DFT results

P-4m2 phase of Si$_{3}$Ge with magnesium substituted for 2.08% of its silicon atoms (7.5×10²⁰ dopants per cm³), ordered (non-random) alloy, ordered array of neutral dopants, site adjacent to 2 Si and 2 Ge atoms, undoped-host r2SCAN cell, site point group C2v, SOC off by r2SCAN meta-GGA (remark: not checked against measurements; its carriers are neither clearly free nor bound) -> height of the conduction valley at 0.33 of the Γ-to-Z distance above the conduction band minimum in the pristine host 0.189 eV, doping-induced change in the energy of the conduction valley at 0.33 of the way along Γ→Z relative to the CBM 0.012 eV
GaN (space group P63mc), cleavage through a sheet of interstitial Cu in the (10-10) plane, wurtzite structure, 1.51 Cu per nm² or 1 per 4 primitive cells of the plane, neutral cell, cut between atomic planes 1.84 Å apart, with Ga and N outermost on both sides by r²SCAN+rVV10 on r²SCAN geometries (remark: not checked against measurements) -> change in relaxed work of separation per Cu atom (bulk-to-surface segregation energy, negative if embrittling) -4.14 eV, relative change in relaxed work of separation with respect to the pure crystal -24.3 %, relaxed work of separation W$_{sep}$ (both surfaces combined) 3.12 J/m2
Al(N(CH$_{3}$)$_{2}$)3Cl* → Al(N(CH$_{3}$)$_{2}$)2Cl* + N(CH$_{3}$)$_{2}$* on the Al-terminated D0₂₃ ZrAl$_{3}$(110) surface by RPBE//rev-vdW-DF2 -> activation energy (E$_{a}$) relative to the adsorbed reactant state 0.34 eV
gas-phase oxidative addition Ru(PhEt) + SiHCl3 → RuH(SiCl3)(PhEt), PhEt: ethylbenzene by ωB97X-D3(BJ) (remark: an atom bridges the metal and another atom in the product) -> interatomic distance of the former Si–H bond in the product 2.26 Å, Si–H Mayer bond order in the product (broken bond) 0.15, product Ru-Si bond length (bond formed by the reaction) 2.21 Å, BO_Mayer(Ru–Si) of the new bond in the product 0.99, product Ru-H bond length (bond formed by the reaction) 1.60 Å, BO_Mayer(Ru–H) of the new bond in the product 0.79
WSe$_{2}$, knocked-on selenium atom, 2H, 3-fold W-coordinated, 150 atoms at 0 K, r2SCAN+rVV10 cell, knock-on direction ~3° off [0001], 47° off a bond direction, 0.2 Å miss distance to the Se atom 3.3 Å downstream, E$_{PKA}$ = 42.8 eV, one trajectory by r²SCAN molecular dynamics -> potential energy relative to the perfect crystal at 62.37 fs 21.53 eV, potential energy relative to the perfect crystal at 92.64 fs 23.82 eV, potential energy relative to the perfect crystal at 138.68 fs 29.71 eV, potential energy relative to the perfect crystal at 209.48 fs 28.07 eV, potential energy relative to the perfect crystal at 311.07 fs 25.59 eV, potential energy relative to the perfect crystal at 462.72 fs 23.30 eV
the reaction NiCp(NO)* → Ni(NO)* + (Cp)* on Si-terminated NiSi2(111) precovered with 5.2 I per nm², 1.15 nm² cell by optB88-vdW//rev-vdW-DF2 (remark: the same calculation in rev-vdW-DF2 missed its lab check on clean surfaces' barriers) -> transition-state energy referenced to the vapor-phase reactant -0.05 eV
Mo$_{3}$Si (space group Pm-3n), Bi$_\text{Si}$, chemical potentials bounded by the elemental phases or spontaneous vacancy formation, competing compounds not considered by RPBE on r²SCAN geometries (remark: not checked against measurements) -> solution energy of Bi under Mo-rich conditions, relative to bulk Bi 2.55 eV, solution energy of Bi under Si-rich conditions, relative to bulk Bi 3.77 eV
TiSi$_{2}$ (space group Fddd), unsupported (111) film with a thickness of 1.24 nm, made, a < b < c setting, 20 atomic layers, Si-terminated on both faces with the cut 0.28 Å above the next Si layer, ordered N adlayer of 4.4 atoms/nm² on the top face, 300 K, current along [10-1] by r2SCAN meta-GGA (remark: not checked against measurements; for the clean film: partly reconstructed from the ideal cut) -> fraction of the adsorbate-free film's ballistic conductance along the same lattice direction 0.909
wurtzite-structure GaN containing 16.7 at.% beryllium and 16.7 at.% germanium relative to total cations, fully relaxed, single Ga$_{32}$Be$_{8}$Ge$_{8}$N$_{48}$ SQS by r2SCAN meta-GGA (remark: not checked against measurements) -> kt² 0.7 %
monoclinic Ga$_{2}$O$_{3}$, N$_\text{O}$-V$_\text{O}$ associate, first O site 3-coordinate by Ga, mean 1.91 Å, second O site 4-coordinate by Ga, mean 2.01 Å, spin-only moments 1 μB (charge 0) and 0 μB (charge -1), charge -1 in a higher-lying local minimum by HISS (remark: one charge is never the lowest (negative U); the host also self-traps holes; such barriers missed their lab check, and real ones can be far lower) -> Marcus barrier for valence-band hole capture by the -1 charge state 1.44 eV
monoclinic HfO$_{2}$ (space group P2$_{1}$/c), C$_\text{O}$-Nb$_\text{Hf}$ associate, charge -1, on the O site with 4 Hf at 2.14 to 2.25 Å, atom: Nb with 1 C at 1.92 Å and 6 O at 2.03 to 2.28 Å, part of the defect by HSE06 ΔSCF on r²SCAN geometries (remark: such values missed their lab check, which had only other elements) -> ΔE$_{B}$(Nb 3d) relative to Nb_Hf (q = +1) -2.61 eV
clean (100) surface of TiN, surface Ti atom (bonded to H and 5 N; level with the adsorbate-free surface's top heavy atom) beside reacted BuPO3H2 (split into C4H10O3P (on Ti) and H (on Ti)), 0.56 nm⁻² coverage by r²SCAN+rVV10 (remark: other products may be lower) -> Ti-H bond distance 1.81 Å, shortest Ti–N bond length 2.10 Å, maximum Ti–N bond length 2.15 Å
bond scission in SiI$_{3}$CH$_{2}$CHCH$_{2}$* to give CH$_{2}$CHCH$_{2}$* and SiI$_{3}$* on NiSi(010) with a mixed Ni–Si termination (axis convention b < a < c) by harmonic transition-state theory on RPBE//rev-vdW-DF2 (remark: an adsorbate has partly split; only an estimate, as no saddle converged) -> lg(k$_{rev}$/s⁻¹) at 300 °C, site-normalised, unit coverages 1.7
amorphous multicomponent oxide with In, Ga and Zn cations in a mole ratio of 1:3:6, 10 non-hydroxyl O atoms (those within 4 Å of the defect) at interstitial H (charge +1; as a hydroxyl; nearest metals Zn at 2.5 Å, Zn at 2.5 Å, Zn at 2.6 Å, Ga at 3.1 Å and In at 3.6 Å) by r2SCAN meta-GGA (remark: not checked against measurements; a learned potential made the glass; includes a lasting rearrangement of the glass; without the cell's charged background, about 0.2 eV higher per unit of positive charge) -> mean initial-state chemical shift in O 1s binding energy with respect to the same sites in the defect-free host 0.12 eV
product complex of the gas-phase protonolysis MoF$_{6}$ + CH$_{3}$C(O)OH → Mo(CH$_{3}$C(O)O)F$_{5}$ + HF, singlet spin state by ωB97M-V//ωB97X-D3(BJ) (remark: not checked against measurements) -> H(298 K) − ΣH(free reactants, 298 K) 1.5 kJ/mol
gaseous GaMe2(iPr-amd)⁻, doublet, anion of: (N,N'-diisopropylacetamidinato)dimethylgallium by ωB97X-D3(BJ) (remark: the ion is at best metastable) -> Hirshfeld spin population on the N,N'-diisopropylacetamidinato ligand 0.96
α-Al$_{2}$O$_{3}$, Hf$_\text{Al}$-V$_\text{Al}$ associate, charge +1, spin 3/2, about C1 symmetry, nucleus: O with 3 Al at 1.84 to 2.00 Å, 3.06 Å from the atom with the most spin by HSE06 hybrid DFT (remark: the ground state is unsure) -> smallest-magnitude principal value of the ¹⁷O hyperfine tensor 22.1 MHz, ¹⁷O principal hyperfine coupling constant (middle by magnitude) 22.2 MHz, largest-magnitude principal value of the ¹⁷O hyperfine tensor -93.8 MHz, core spin-polarisation contribution to A$_{iso}$(¹⁷O) 32.4 MHz
SiO$_{2}$(101) (α-cristobalite, 4.9 single silanols/nm²), band of the rock of CH3 bonded to N (the 3rd highest in wavenumber of 3 such; 2 modes per cell) at the reacting site before the step O-Hf(C5H5)(NMe2)(OH)* + H2O → O-Hf(C5H5)(OH)2* + HNMe2 (earlier: HfCp(NMe2)3 binds at O-H and loses NMe2 as HNMe2, then H2O replaces the grafted group's NMe2 with OH, releasing HNMe2), A$_{cell}$ = 1.6 nm² by r²SCAN+rVV10 (remark: not checked against measurements) -> per-cell infrared absorption intensity for light polarized normal to the surface 0.4 km/mol
Ni$_{2}$Al$_{3}$ (space group P-3m1), V_Al–S complex, lowest-energy Al site, S coordinated by 5 Ni and 6 Al by RPBE on rescaled r²SCAN geometries (remark: not checked against measurements; the lowest interstitial has a host atom off its site, which may take a high barrier to reach; in the undisturbed crystal it would dissolve less, bind to vacancies more strongly and perhaps move faster; includes the vacancy's move to another kind of site) -> E$_{b}$ of interstitial S to the vacancy (no ZPE, E$_{b}$ > 0 for attraction) 2.40 eV, vacancy trap binding energy for the sulfur interstitial (attraction positive, r2SCAN ZPVE included) 2.41 eV
aqueous cleavage of the Ga-O bond of Ga(OH)2(H2O)-OZn(OH)(H2O)2 (a cluster model of an oxide of In, Ga, Zn or Sn, such as IGZO or ITO) by HF with H3O⁺, explicit solvation by 3 extra waters, 1 molar etchant in preassociated form, bond from metal to entering group formed first by ωB97M-V/C-PCM//B3LYP-D4 (remark: this method missed its lab check; the change with temperature is unreliable; the metal has fewer neighbors than in many solids, so may react far more easily than its film; the metal may hold too few waters; ωB97M-V's barriers on metals are below measured ones; forms with a further bridge, which can be much lower, were left out) -> decadic logarithm of the Eyring–Polanyi rate per bond in s⁻¹ at 80 °C with the pre-formed etchant complex at 1 mol dm⁻³ 4.2
antiferrodistortive SrTiO$_{3}$, Ru$_\text{Ti}$, charge -1, spin 1/2, about C4h symmetry, nucleus: Ru with 6 O at 1.99 to 2.03 Å, part of the defect and with the most spin by r²SCAN on HSE06 geometries (remark: transition-metal guests' couplings missed their lab check; some of the distortion may be the host's own; the orbital term is left out, and may be large) -> A$_{iso}$(¹⁰¹Ru) 82.7 MHz, axial component b of the ¹⁰¹Ru hyperfine tensor (A∥ = A$_{iso}$ + 2b) 30.7 MHz
w-AlN, N$_\text{i}$-N$_\text{i}$ associate, q = +2, point group Cs by r2SCAN meta-GGA -> length of the defect's shortest N-N bond 1.274 Å, net μ$_{spin}$ 0 Bohr magnetons
CH$_{3}$O adsorbed on the (0001) surface of ruthenium precovered with 1.3 dmbd per nm², 1.59 nm² cell, dmbd: 2,3-dimethylbutadiene by RPBE//rev-vdW-DF2 (remark: the same calculation in rev-vdW-DF2 missed its lab check on clean surfaces) -> energy of formation from CH$_{4}$(g), H$_{2}$O(g) and H$_{2}$(g) 1.28 eV
a-In-Zn-O (cation ratio In:Zn = 1:5), Zn atom (bonded to 4 O; 3.49 Å from the defect) at interstitial H (charge -1; as H on metal; nearest metals Zn at 1.7 Å, Zn at 1.7 Å, Zn at 2.1 Å, Zn at 2.6 Å and In at 3.1 Å) by r2SCAN meta-GGA (remark: such values missed their lab check; a learned potential made the glass; usually not the lowest form at this charge) -> ⁶⁷Zn NQCC (C_Q) 12.1 MHz, η$_{Q}$ 0.12